First-principles data

- gaseous V(OMe)2⁻, triplet, anion of: dimethoxovanadium: ωB97X-D3(BJ) V–O distance (center to ligand) 1.804 angstrom, bond angle ∠(O–V–O) 180 degrees
- fourth intermediate in the aqueous cleavage of the V-O bond of VO(OH)2-OVO(OH)2 (a cluster model of V2O5) by H2O2 (keeping its O-O bond), 3 further explicit waters, etchant at 1 mol/L, a path on which the metal first binds the new group; at this point: with the bond whole and a new group other than water on the metal: B3LYP-D4/C-PCM length of the V–O bond to the leaving group 1.939 angstrom
- gaseous V(O)H3: PBE0-D3(BJ) V-L bond length (L bound through O) 1.534 angstrom, V-L bond length (L bound through H) 1.628 angstrom, partial charge on the central V from IAO population analysis 1.14 e, Bader partial charge on the V centre 1.85 e
- the second transition state in the aqueous cleavage of the V-O bond of VO(OH)2-OVO(OH)2 (a cluster model of V2O5) by H2O2 (keeping its O-O bond), 3 further explicit waters, etchant at 1 mol/L, a path on which the metal first binds the new group; at this point: H transfer: B3LYP-D4/C-PCM length of the V–O bond to the leaving group 1.935 angstrom, magnitude of the imaginary vibrational frequency 514 cm⁻¹
- gaseous VO2, name: vanadium dioxide: ωB97X-D3(BJ) V–O distance (center to ligand) 1.600 angstrom, bond angle ∠(O–V–O) 120 degrees
- gaseous V(O)H3⁺, doublet, rearranged, cation of: trihydridooxovanadium: ωB97X-D3(BJ) (remark: lacks the spin-orbit correction) distance between V and O 1.727 angstrom, V-H distance (min.) 1.985 angstrom
- TS2 (V–O bond cleavage, V$_{2}$O$_{5}$ model cluster VO(OH)$_{2}$-OVO(OH)$_{2}$, aqueous HF + H$_{3}$O⁺ etchant), 3 further explicit waters, etchant at 1 mol/L, its parts already together, a path on which the metal first binds the new group; at this point: H transfer: B3LYP-D4/C-PCM length of the V–O bond to the leaving group 2.031 angstrom, magnitude of the imaginary vibrational frequency 640 cm⁻¹
- gaseous V(O)Et3: PBE0-D3(BJ) V-L bond length (L bound through O) 1.559 angstrom, V-L bond length (L bound through C) 2.004 angstrom, partial charge on the central V from IAO population analysis 1.33 e, Bader partial charge on the V centre 1.89 e
- gaseous V(OMe)4, name: tetramethoxovanadium: ωB97X-D3(BJ) V–O distance (center to ligand) 1.772 angstrom, smallest oxygen–vanadium–oxygen angle 107 degrees, maximum O–V–O valence angle 111 degrees
- gaseous V(OH), name: hydroxovanadium: ωB97X-D3(BJ) distance between V and O 1.816 angstrom
- gaseous V(OiPr)⁺, quartet, cation of: isopropoxovanadium: ωB97X-D3(BJ) distance between V and O 1.692 angstrom
- gaseous VOCl2⁻, triplet, anion of: dichlorooxovanadium: ωB97X-D3(BJ) distance between V and O 1.594 angstrom, V–Cl distance (center to ligand) 2.310 angstrom, bond angle ∠(Cl–V–Cl) 118 degrees, θ_Cl-V-O 121 degrees